| Crystal | Symmetry | Method | Remark | Energy relative to the composition-weighted average of BaP3 and BaAs3 in their P21/c forms [meV atom⁻¹] |
|---|---|---|---|---|
| Ba4As5P7 | P1, triclinic | DFT (LDA) | doubtful: it includes the strain energy of another functional's geometry | 19.58 |